Formula, Space group, System, Theory, Remark, Result
AlCu, P6/mmm, -, DFT (LDA), -, density of states N(E) averaged over approximately EF ± 0.2 eV 0.296 states/eV per atom
W₂IrNiCu₂Al₂, "P4̄m2, No. 115", -, DFT-PBEsol, -, density of states N(E) averaged over approximately EF ± 0.2 eV 0.773 states/eV per atom; modulus of rigidity (Hill average) 46.76 GPa; modulus of elasticity (Hill average) 131.1 GPa; C11 308.4 GPa; C12 139.0 GPa; C13 220.4 GPa
Ag₂Se, "Cmcm, No. 63", -, DFT-HSE06, -, density of states N(E) averaged over approximately EF ± 0.2 eV 0.077 states/eV per atom
CoNiSi₂, "Pmc2₁, No. 26", -, r2SCAN-L, -, density of states N(E) averaged over approximately EF ± 0.2 eV 0.326 states/eV per atom
YNiAl₂, "Cmcm, No. 63", -, BEEF-vdW, "doubtful: the average over energy may be far from the value at the Fermi level itself, and can even change the other way", density of states N(E) averaged over approximately EF ± 0.2 eV 0.477 states/eV per atom
D022 TaPt3, I4/mmm, -, DFT-r2SCAN, -, density of states N(E) averaged over approximately EF ± 0.2 eV 0.352 states/eV per atom; ⟨vF⟩ 5.721 10⁵ m/s; Drude plasma energy ħω_p averaged over directions 4.606 eV; unscreened plasma energy in the basal plane 4.296 eV; c-axis unscreened plasma energy 5.172 eV; orientationally averaged ρλ figure of merit 14.89 10⁻¹⁶ Ω m²
MgTaAu₂, "P4/mmm, No. 123", constrained to the MgTaIr₂ lattice, DFT-PBEsol, -, density of states N(E) averaged over approximately EF ± 0.2 eV 0.540 states/eV per atom; ⟨vF⟩ 6.736 10⁵ m/s; Drude plasma energy ħω_p averaged over directions 6.926 eV; unscreened plasma energy in the basal plane 7.607 eV; c-axis unscreened plasma energy 5.306 eV; orientationally averaged ρλ figure of merit 7.753 10⁻¹⁶ Ω m²
SrLaAg₂Ga₂, "P3̄m1, No. 164", uniaxial strain ∥ [112̄0]: +1.2%, r2SCAN+D3(BJ)-ATM, -, density of states N(E) averaged over approximately EF ± 0.2 eV 0.839 states/eV per atom; strain energy 0.233 meV atom⁻¹; axial stress under uniaxial loading (tensile positive) 0.482 GPa
Pd3In, Pm-3m, -1% uniaxial strain along [001], mBEEF, -, density of states N(E) averaged over approximately EF ± 0.2 eV 0.779 states/eV per atom; ⟨vF⟩ 3.716 10⁵ m/s; strain energy -0.299 meV atom⁻¹; axial stress under uniaxial loading (tensile positive) -0.386 GPa
TiAu₂, "I4/mmm, No. 139", -, DFT (LDA), -, density of states N(E) averaged over approximately EF ± 0.2 eV 0.700 states/eV per atom; ⟨vF⟩ 1.630 10⁵ m/s; largest local magnetic moment (spin contribution) 0.000 Bohr magnetons
IrCoCuAl, F-43m, -, r2SCAN+SOC, -, density of states N(E) averaged over approximately EF ± 0.2 eV 0.578 states/eV per atom; largest local magnetic moment (spin contribution) 1.544 Bohr magnetons; largest single-atom μ_orb (magnitude) 0.066 Bohr magnetons
Ti₄Ga₂CN, "P3̄m1, No. 164", -, WC, "doubtful: the average over energy may be far from the value at the Fermi level itself, and can even change the other way", density of states N(E) averaged over approximately EF ± 0.2 eV 0.424 states/eV per atom
BaCuP, "P6₃/mmc, No. 194", -, rSCAN, -, density of states N(E) averaged over approximately EF ± 0.2 eV 0.122 states/eV per atom
RuCo₃, "R3̄m, No. 166", -, DFT-PBEsol, -, density of states N(E) averaged over approximately EF ± 0.2 eV 1.351 states/eV per atom; ⟨vF⟩ 3.022 10⁵ m/s; spin polarization near EF -34.06 %; largest local magnetic moment (spin contribution) 1.674 Bohr magnetons
rock-salt VC, -, -, TASK, -, density of states N(E) averaged over approximately EF ± 0.2 eV 0.503 states/eV per atom; ⟨vF⟩ 5.217 10⁵ m/s
ZrRhPdAu, Pmmm, +1.6% uniaxial strain along [010], r2SCAN+SOC, -, density of states N(E) averaged over approximately EF ± 0.2 eV 0.197 states/eV per atom; ⟨vF⟩ 3.642 10⁵ m/s; strain energy 2.483 meV atom⁻¹; axial stress under uniaxial loading (tensile positive) 2.942 GPa
OsTlOCl4, C2/m, +3% biaxial strain in the (100) plane, DFT-r2SCAN, -, density of states N(E) averaged over approximately EF ± 0.2 eV 0.516 states/eV per atom
V₂S, "P4/nmm, No. 129", -, HSE03+SOC, -, density of states N(E) averaged over approximately EF ± 0.2 eV 0.505 states/eV per atom
TiS, "P6̄m2, No. 187", -, WC, -, density of states N(E) averaged over approximately EF ± 0.2 eV 0.207 states/eV per atom; ⟨vF⟩ 2.140 10⁵ m/s
Zr5Cd, Cmmm, -, LDA (VWN), "doubtful: the average over energy may be far from the value at the Fermi level itself, and can even change the other way", density of states N(E) averaged over approximately EF ± 0.2 eV 1.200 states/eV per atom
Sr2MnO3, Immm, +1% uniaxial strain along [010], DFT-HSE06, -, density of states N(E) averaged over approximately EF ± 0.2 eV 0.078 states/eV per atom; spin polarization near EF -3.94 %; strain energy 0.862 meV atom⁻¹; axial stress under uniaxial loading (tensile positive) 1.884 GPa
CoCu2Sn2, P3m1, at 16 GPa, DFT-PBEsol, -, density of states N(E) averaged over approximately EF ± 0.2 eV 0.373 states/eV per atom
La₂CoNiSe₆, "R3̄, No. 148", -, v2-sregTM, -, density of states N(E) averaged over approximately EF ± 0.2 eV 0.563 states/eV per atom
SnPtS₂Te₂, "P3m1, No. 156", +1% equibiaxial strain in (0001), mBEEF, -, density of states N(E) averaged over approximately EF ± 0.2 eV 0.257 states/eV per atom